Computed values

## antiferrodistortive O3SrTi, Mo replacing Ti, charge 0, spin 1, about C4h symmetry, nucleus: O with 2 Ti at 1.92 to 1.98 Å and 3 Sr at 2.75 to 2.77 Å, 4.37 Å from the atom with the most spin, mean of 8 alike
r2SCAN on HSE06 geometries results
remark: some of the distortion may be the host's own
oxygen-17 quadrupole coupling constant (QCC): -0.87 MHz
∫(ρ↑ − ρ↓) dV over the atom's Voronoi cell: 0.003 electrons

## the reaction SiBrI3* → SiBrI2* + I* on Mo/Si-terminated tetragonal MoSi2(110)
RPBE//rev-vdW-DF2 results
remark: the barrier may be too low, as DFT didn't follow the whole path
activation barrier relative to the adsorbed reactant: 0.29 eV
apparent activation energy relative to the gas-phase reactant: -1.17 eV

## 2H-AlN, Ge replacing Al adjacent to Ge replacing Al, charge +1, spin 1/2, about Cs symmetry, nucleus: N with 2 Ge at 1.82 to 2.20 Å and 2 Al at 1.87 Å, 2.2 Å from the atom with the most spin
DD-PBE0 on HSE06 geometries results
remark: this charge is never the stable one
¹⁴N Fermi contact hyperfine constant: 118 MHz
axial part b of the ¹⁴N hyperfine interaction (A∥ = a_iso + 2b): 9.81 MHz
¹⁴N nuclear quadrupole coupling constant: 1.54 MHz
∫(ρ↑ − ρ↓) dV over the atom's Voronoi cell: 0.226 electrons

## amorphous gallium-zinc oxide (1:1 Ga:Zn), O atom (bonded to 1 Ga and 3 Zn; 3.39 Å from the defect) at an O vacancy (charge +2; the missing O was bonded to 1 Ga and 2 Zn; nearest metals Zn at 1.9 Å, Ga at 2.4 Å, Zn at 2.4 Å, Ga at 2.7 Å and Zn at 2.8 Å)
HSE06 on r2SCAN geometries results
remark: such values missed their lab check; a learned potential made the glass
C_Q (e²qQ/h) of ¹⁷O: -3.74 MHz

## Mo [Im-3m], N_i–S_Mo defect pair, supercell size: 108 sites
DFT (r2SCAN) results
N–S distance in the lowest-energy configuration found: 2.40 Å

## 4H-CSi [P63mc], Ru replacing Si, 4H polytype, charge -1, spin 1/2, on the hexagonal site of Si, about Cs symmetry, nucleus: C with 3 Si at 1.85 to 1.87 Å and 1 Ru at 2.00 Å, 2.0 Å from the atom with the most spin, mean of 2 alike
r2SCAN on HSE06 geometries results
∫(ρ↑ − ρ↓) dV over the atom's Voronoi cell: 0.036 electrons

## Al–Si co-doped polar o-phase ZrO2 (Pca2_1) with Al on 6.25% and Si on 3.12% of cation sites, compensated by vacancies on 1.56% of O sites, 0 GPa, one Zr29Al2SiO63 quasirandom supercell, spatially uniform +P to −P switching, cross-plane oxygen motion through Pbcm
DFT (r2SCAN) results
remark: the same calculation in r2SCAN+rVV10 missed its lab check; the polar phase is strongly distorted; real films switch at far lower fields
ideal coercive field from the steepest point of the switching energy profile, forward: 13.9 MV/cm
homogeneous-switching coercive field from the path's steepest slope, backward: 32.6 MV/cm

## the reaction CCOH* → CCO* + H* on Ir(100)
harmonic transition-state theory on optB88-vdW//rev-vdW-DF2 results
remark: the same calculation in rev-vdW-DF2 missed its lab check on barriers
200 °C forward rate constant, log10(k/s⁻¹): 2.9
300 °C forward rate constant, log10(k/s⁻¹): 4.8
400 °C forward rate constant, log10(k/s⁻¹): 6.1
log10 of the reverse rate coefficient in s⁻¹ per surface site at 300 °C, for unit coverages of the reacting species: -1.2

## breaking of the Zn-Te bond in a cluster model of ZnTe, Zn(OH)(H2O)2-TeH, on reaction with OH⁻ in the aqueous phase, hydrolysis reaction, 3 additional explicit waters, etchant concentration 1 mol/L
r2SCAN-D4/SMD//B3LYP-D4 results
remark: this method missed its lab check; the change with temperature is unreliable; the metal has fewer neighbors than in many solids, so may react far more easily than its film; the metal may hold too few waters; ωB97M-V's barriers on metals are below measured ones
base-10 logarithm of the per-bond Eyring rate in s⁻¹ at 80 °C and an etchant concentration of 1 mol L⁻¹: 6.5

## Si0.5Ge0.5(100) with all dimers as OH–Si–Ge–H, alternating in orientation along the row, surface O atom (bonded to Si, and to Zr of the adsorbate; 0.1 Å above the adsorbate-free surface's top heavy atom) beside reacted ZrCp(NMe2)3 (turned into C11H24N3Zr (with H from the slab, on O)), surface concentration Γ = 0.82 nm⁻²
PBEsol ΔSCF on r2SCAN+rVV10 geometries results
remark: its lab check passed, but had no case like this; one random arrangement of the alloy; other products may be lower
EB(O 1s) (adsorbate-free surface E_vac = 0, calibrated to one experimental line): 534.53 eV

## amorphous oxide with a metal composition of In:Ga:Zn = 1:3:2, Zn atom (bonded to 4 O and 1 H; to 4 O without the defect; 1.96 Å from the defect) at an O vacancy holding one H (charge -1; as H on metal; the missing O was bonded to 2 Ga and 2 Zn; nearest metals Ga at 1.8 Å, Zn at 2.2 Å, Ga at 2.4 Å, Zn at 3.3 Å and Ga at 3.6 Å)
LAK on r2SCAN geometries results
remark: such values missed their lab check; a learned potential made the glass; metals trap two of the electrons, and in HSE06 such forms are almost never as stable as charge +1
nuclear quadrupole coupling constant C_Q of ⁶⁷Zn: 40.2 MHz

## S_Al at the coincidence-site-lattice interface between Al-terminated θ-CuAl2(001) and Ta-terminated WC-type TaN(0001), solute at the most open of the Al sites, 1.08 nm² of interface per solute, matching 3:15 surface unit cells, rotated 15°, TaN at 0.1% and -3.7% strain
DFT (r2SCAN) results
remark: not checked against measurements; an idealized interface, with no sites tried inside the TaN
energy change on moving the solute from a substitutional site in bulk CuAl2 to the segregation site: -0.51 eV

## monoclinic HfO2 [P21/c], N replacing O adjacent to Mg replacing Hf, charge 0, spin 1/2, on the O site with 3 Hf at a mean 2.08 Å, about C1 symmetry, nucleus: Mg with 6 O at 2.01 to 2.29 Å and 1 N at 2.37 Å, part of the defect, 2.37 Å from the atom with the most spin
r2SCAN on HSE06 geometries results
remark: the isotropic part lacks core polarization
²⁵Mg Fermi contact term a_iso: 2.61 MHz
axial component b of the ²⁵Mg hyperfine tensor (A∥ = A_iso + 2b): -0.29 MHz

## alpha-GaN, Sc replacing Ga adjacent to Ca replacing Ga, charge +1, spin 1, about Cs symmetry, nucleus: Ga with 4 N at 1.91 to 1.99 Å, 1.99 Å from the atom with the most spin, mean of 2 alike
DD-PBE0 on HSE06 geometries results
nuclear quadrupole coupling constant (NQCC) of gallium-69: 24.6 MHz
∫(ρ↑ − ρ↓) dV over the atom's Voronoi cell: -0.005 electrons

## h-BN, O replacing N adjacent to a B antisite on the N site, at the measured lattice, charge 0, spin 1/2, about C1 symmetry, nucleus: B with 3 B at 1.55 to 1.58 Å, part of the defect and with the most spin
hybrid DFT (HSE06) results
nuclear quadrupole coupling constant of ¹¹B: 4.48 MHz
electric field gradient asymmetry parameter: 0.08
∫(ρ↑ − ρ↓) dV over the atom's Voronoi cell: 0.430 electrons
s-orbital spin population in the atom's PAW sphere: 0.014 electrons
PAW-sphere p spin population of the atom: 0.195 electrons

## monolayer of MoS2 with S replaced by Cl at 1.4 per nm², recoil ejection of Cl from the surface, individual trajectory of chlorine recoiling perpendicularly outward from the very top of the slab, initial kinetic energy 3.066 eV, 3 Cl–Mo bonds to the surface, 0 K, 1.40 nm² cell
r2SCAN molecular dynamics results
remark: the fragment may still share charge with the slab where its flight was stopped
elevation of Cl relative to its starting height at an elapsed time of 14.46 fs: 0.57 Å
elevation of Cl relative to its starting height at an elapsed time of 27.32 fs: 1.01 Å
elevation of Cl relative to its starting height at an elapsed time of 44.92 fs: 1.54 Å
elevation of Cl relative to its starting height at an elapsed time of 65.51 fs: 2.07 Å
elevation of Cl relative to its starting height at an elapsed time of 85.65 fs: 2.51 Å
elevation of Cl relative to its starting height at an elapsed time of 115.37 fs: 3.07 Å